Computed values

According to DD-PBE0 on HSE06 geometries, the complex formed by a nitrogen dopant on an oxygen site and a silicon dopant on a hafnium site in polar orthorhombic HfO2 (Pca21) (charge 0, spin 1/2, on the O site with 3 Hf at a mean 2.10 Å, about C1 symmetry, nucleus: Si with 4 O at 1.69 to 1.97 Å and 1 N at 1.83 Å, part of the defect, 1.83 Å from the atom with the most spin) (remark: this charge is never the stable one; the electron may be partly the host's own) has a spin-up minus spin-down electron count in the atom's Voronoi cell of -0.011 electrons.